{"compound": "RuCo", "space_group": "P3m1", "system": "Fe_Co (site 1 of 4), 6.25% Fe", "method": "GGA-PBEsol", "D(E) averaged from about 0.4 eV below to about 0.4 eV above E_F [states/eV per atom]": 1.149, "spin polarisation in the vicinity of the Fermi level [%]": -2.13, "net μ_spin per cell [Bohr magnetons]": 17.52, "maximum site-projected spin moment [Bohr magnetons]": 1.815}
{"compound": "Zr2CS MAX phase", "system": "(11-20) surface, 8.6 Å film", "method": "PET-OMat-S (machine-learned potential)", "surface energy [J/m2]": 2.1}